Calculated properties

Crystal; Space group; Case; Method; Remark; Result
rhombohedral Ba2CaZn3O3S3; R3; -; r2SCAN+D3(BJ)-ATM; -; V/N 19.6 Å³/atom
TaTiMo3; I4mm; -; HSE06; -; average DOS within approximately ±0.2 eV of the Fermi level 0.786 states/eV per atom
orthorhombic SrInZn2Ga; Imm2; -; PET-OMAD-S (machine-learned potential); without LO-TO splitting; maximum zone-center phonon frequency (no LO-TO splitting) 207 1/cm
RbAuC2; P4/mmm; -; PBEsol; -; "ε_∞ (isotropic average) 4.071; orientationally averaged refractive index in the long-wavelength limit 2.018; optical birefringence (extraordinary minus ordinary) 0.926"
tetragonal ScZnGa5; P4/mmm; -; HSE06; without LO-TO splitting; maximum zone-center phonon frequency (no LO-TO splitting) 233 1/cm
monoclinic GaPS2Se2; C2; -; N12; -; hole effective mass m_h* harmonically averaged over directions 0.832 mₑ
tetragonal ScAg5Si; P4/mmm; fixed ScPt5Si cell; r²SCAN; -; room-temperature resistivity 12.0 micro-ohm cm
hexagonal Ti2CuAg3; P-6m2; -; PBEsol; without LO-TO splitting; maximum zone-center phonon frequency (no LO-TO splitting) 229 1/cm
PbSiGe2; C2/m; -; PET-OMAD-S (machine-learned potential); -; B_0 53 GPa
rhombohedral Ca2MgAl3; R-3m; -; PET-MAD-S 1.6 (machine-learned potential); without LO-TO splitting; maximum zone-center phonon frequency (no LO-TO splitting) 333 1/cm
SnHgS2; R3m; -; PET-MAD-S 1.6 (machine-learned potential); -; softest optical mode frequency at q = 0 (negative if unstable) 19.69 1/cm
tetragonal InAl2P3; I-4m2; at 2 gigapascals; r²SCAN; -; "lattice parameter a 3.936 Å; lattice parameter c 16.72 Å; ρ 3.356 g/cc; avg. NN distance r_NN 2.386 Å; smallest first-neighbour distance of phosphorus 2.358 Å; maximum first-shell bond length around phosphorus 2.509 Å"